First-principles data

formula, space group, system, functional, remark, result
HfZrSn2S8, C2/m, -, PBEsol, -, hole mass (harmonic mean over directions) 0.342 m_e
Nb4Mo2Si3Ge, Cm, -, HISS, -, density of states within about 0.4 eV of the Fermi level 0.442 states/eV per atom
CsNa₂TaSe₃O, Cm, at p = 3 GPa, RS-DDH, -, calculated band gap 4.13 eV
Y₂FeNiGe₄, Amm2, -, HSE06, -, lowest optical phonon at the zone centre (negative if imaginary) 42.14 cm⁻¹
Sb₃InTe₆, R3m, -, rev-vdW-DF2, -, calculated band gap 0.00 eV
BiSb₃Se₆, C2/c, -, PBEsol, -, density 6.946 g/cm³; mean distance to the nearest neighbour 2.858 Å; lattice constant a 7.801 Å; lattice constant b 21.66 Å; lattice constant c 6.384 Å; β of the conventional cell 111.7 °
MnCoPd₂Ni₈, P1̄, (001)-plane biaxial strain: +1.6%, r2SCAN, "doubtful: the run may have ended in a false, metastable or unconverged electronic or spin state", "density of states within about 0.4 eV of the Fermi level 0.916 states/eV per atom; spin polarisation near the Fermi level -67.41 %; energy relative to the unstrained cell 7.573 meV/atom; mean in-plane stress, positive in tension 5.321 GPa"
V₂Mn₄GeSi, P4/mmm, -, HSE06, without LO-TO splitting, highest zone-center phonon frequency 386 cm⁻¹
LiC12, -, sheet, r2SCAN, -, density of states within about 0.2 eV of the Fermi level 0.161 states/eV per atom
Bi2O3, P-421c, -1% biaxial strain in the (001) plane, PBEsol, -, "hole mass (harmonic mean over directions) 4.368 m_e; energy relative to the unstrained cell 1.073 meV/atom; mean in-plane stress, positive in tension -0.676 GPa"
TiZn₂Al₅, C2/m, -, r2SCAN, -, formation energy -0.16 eV per atom
Bi2Te3, Fdd2, +1% biaxial strain in the (100) plane, PBEsol, -, "energy relative to the unstrained cell 0.720 meV/atom; mean in-plane stress, positive in tension 0.341 GPa"